Simulation summary

crystal	space group	functional	remark	hole mass (harmonic mean over directions) [m_e]
monoclinic ordered Sn₀.₅Ge₁.₅SiN₄	Pm, No. 6	mBJ	doubtful	2.101